First-principles data

## Ag4PtSe3 (P21/c)
r2SCAN+rVV10 results
density: 9.06 g/cm³
formation energy with respect to competing phases: 42 meV/atom
E_coh: 3.53 eV atom⁻¹